First-principles data

optB88-vdW//rev-vdW-DF2 predicts that H2* → 2 H* on Ir(211) with 2.2 nm⁻² of preadsorbed hexafluoroacetylacetonate (1.82 nm² cell, hfac: hexafluoroacetylacetonate) (remark: the same calculation in rev-vdW-DF2 missed its lab check on clean surfaces' barriers; any barrier to entering the layer is left out; the saddle is mainly another motion than the bond's breaking) has a transition-state energy relative to the gas-phase reactant of -0.23 eV.
optB88-vdW//rev-vdW-DF2 gives H transfer from adsorbed (CH3)3CNH2 to the surface, leaving adsorbed CH3C(CH2)(CH3)NH2, on Ru(0001) already bearing 1.9 MeCp ligands per square nanometer (slab cell with a surface area of 1.59 nm²) (remark: the same calculation in rev-vdW-DF2 missed its lab check on clean surfaces' barriers; any barrier to entering the layer is left out) a transition-state energy relative to the gas-phase reactant of -0.41 eV.
optB88-vdW//rev-vdW-DF2 predicts that the reaction Rh(EtCp)(cod)* → Rh(cyclo[CH2CH2CHCHCH2CHCHCH])(EtCp)* + H* on Rh(211) precovered with 11.2 H per nm² (1.78 nm² cell, cod: 1,5-cyclooctadiene) (remark: the same calculation in rev-vdW-DF2 missed its lab check on clean surfaces' barriers; the barrier may be too high, as the path starts above the reactants' lowest state) has a transition-state energy relative to the gas-phase reactant of -1.09 eV and a ΔΔE_TS (covered − clean, each vs. gas phase) of 1.53 eV.
optB88-vdW//rev-vdW-DF2 predicts that the reaction Cu(Me-amd)* → Cu* + Me-amd* on Al-terminated θ-CuAl2(001) precovered with 2.7 CH3CH(CH2)CH3 per nm² (1.46 nm² cell, Me-amd: N,N'-dimethylacetamidinate) (remark: the same calculation in rev-vdW-DF2 missed its lab check on clean surfaces' barriers; the saddle has no imaginary mode on a rigid slab; the surface itself rearranges; the search may have missed a lower arrangement of the layer) has a transition-state energy relative to the gas-phase reactant of -4.52 eV.
optB88-vdW//rev-vdW-DF2 predicts that HF* dissociation to F* + H* on F-precovered (17.7 nm⁻²) Si-terminated Mo3Si(110) (slab cell with a surface area of 1.35 nm²) (remark: the same calculation in rev-vdW-DF2 missed its lab check on clean surfaces' barriers; the barrier may be too high, as the path starts above the reactants' lowest state; the surface itself rearranges; the layer rearranges into a higher form than its reference, and a lower one may exist) has a transition-state energy relative to the gas-phase reactant of 1.76 eV and a ΔΔE_TS (covered − clean, each vs. gas phase) of 1.67 eV.
optB88-vdW//rev-vdW-DF2 predicts that MoI4(ads) → MoI3(ads) + I(ads) on Mo(110) at a CH3 precoverage of 7.1 nm⁻² (slab cell with a surface area of 1.12 nm²) (remark: the same calculation in rev-vdW-DF2 missed its lab check on clean surfaces' barriers; the layer rearranges into a higher form than its reference, and a lower one may exist) has a transition-state energy relative to the gas-phase reactant of -0.37 eV.
r2SCAN+rVV10//rev-vdW-DF2 gives the reaction SiCl3I* → SiCl2I* + Cl* on Si/Ti-terminated C54-TiSi2(131) (axes a < b < c) (remark: the same calculation in rev-vdW-DF2 missed its lab check; it probably has a faster way to split; further bonds break past the saddle) a transition-state energy relative to the gas-phase reactant of -1.99 eV.
RPBE//rev-vdW-DF2 gives decomposition of AlCl3* to AlCl2* + Cl* on Al/Ir-terminated IrAl(110) preloaded with 7.8 Cl/nm² (slab cell with a surface area of 1.02 nm²) (remark: the layer rearranges into a higher form than its reference, and a lower one may exist; only an estimate, as no saddle converged) a transition-state energy relative to the gas-phase reactant of 3.04 eV.